1. diamond cubic elemental silicon, carbon–bismuth defect pair (C_{i}–Bi_{Si}), charge +1, atom: Bi with 4 Si at 2.64 to 2.76 Å, part of the defect: PBEsol ΔSCF on r²SCAN geometries (remark: such values missed their lab check, which had only other elements; one k-point can split like atoms by about 0.3 eV; the frozen core may make Bi's shifts too large) Bi 4f BE shift referenced to the bismuth-on-silicon defect with charge +1 -0.08 eV
2. β-trisilicon tetranitride, bismuth-for-silicon substitution (Bi_{Si}), charge +1, atom: Bi with 4 N at 2.02 to 2.04 Å, part of the defect: r²SCAN ΔSCF (remark: such values missed their lab check, which had only other elements; the frozen core may make Bi's shifts too large) Bi 4f BE shift referenced to the bismuth-on-silicon defect with charge -1 2.03 eV, initial-state component of the Bi 4f XPS chemical shift, referenced to bismuth substituting for silicon in the -1 charge state 2.21 eV, final-state contribution to the Bi 4f core-level shift relative to Bi on the Si site in charge state -1 -0.18 eV